## CdAgBr3 (No. 4)
r2SCAN+D4 results
B_0: 17 GPa

## GaMnF5 (No. 15)
r²SCAN results
B_0: 88 GPa

## BiAu2Er5 (No. 140)
r2SCAN+rVV10 results
B_0: 73 GPa

## Pd3Sr2 (No. 194)
r²SCAN results
B_0: 63 GPa

## BiTlTe2 (No. 166)
r²SCAN results
B_0: 32 GPa

## TiZr5N6 (No. 12)
PBEsol results
B_0: 269 GPa

## ScLiBr4 (No. 13)
r2SCAN+rVV10 results
B_0: 18 GPa

## MoCr7 (R-3m)
r²SCAN results
B_0: 118 GPa

## SrPd2Ga3 (P6/mmm)
r²SCAN results
B_0: 94 GPa

## Ru2PuCa2 (No. 15)
r²SCAN results
B_0: 60 GPa

## CuSr2O3 (No. 71)
r²SCAN results
B_0: 108 GPa

## Ni3Co7 (No. 38)
r²SCAN results
B_0: 225 GPa

## Lu24Cu7NbO48 (P1)
r2SCAN+U results
B_0: 158 GPa

## Sc2NS (R-3m)
r²SCAN results
B_0: 147 GPa

## Sn4Ti5 (No. 193)
r²SCAN results
B_0: 112 GPa

## Laves phase Ni3Ti2Si
r²SCAN results
B_0: 198 GPa